Simulation summary

PET-OMAD-S (machine-learned potential) run on AgPtRu2 (R3m, no. 160) finished: V/N = 14.5 Å³ per atom
LDA run on Mg3Se2Te (Cc, no. 9), (010) surface, 13.0 Å slab finished: ionization potential (IP) = 6.10 eV